According to r2SCAN+rVV10, Rb5Ce2GdS8 (space group Cm) has a shear modulus of 21 GPa and a modulus of elasticity in tension of 52 GPa.
At the r2SCAN level, Zn₇Sn(SH)₈Cl₈ (space group #1) shows a shear modulus of 6 GPa and a modulus of elasticity in tension of 15 GPa.
According to r2SCAN, Hf₃AsS₃ (space group #176) has a shear modulus of 42 GPa and a modulus of elasticity in tension of 105 GPa.
According to r2SCAN+rVV10, GdSnI₈O₂₃Cl (space group #1) has a shear modulus of 17 GPa and a modulus of elasticity in tension of 44 GPa.
At the r2SCAN+rVV10 level, CsSc₃Te₅ (space group #62) shows a shear modulus of 19 GPa and a modulus of elasticity in tension of 48 GPa.
At the r2SCAN level, NiGa₂ (space group #229) shows a shear modulus of 56 GPa and a modulus of elasticity in tension of 145 GPa.
At the r2SCAN+rVV10 level, CsTlF₃ (space group #225) shows a shear modulus of 13 GPa and a modulus of elasticity in tension of 36 GPa.
At the r2SCAN+rVV10 level, BSI (space group #29) shows a shear modulus of 24 GPa and a modulus of elasticity in tension of 59 GPa.